DFT results

compound; space group; method; volume [Å³/atom]
Ca3Cu8O11; P2/m, #10; r2SCAN+U; 12.0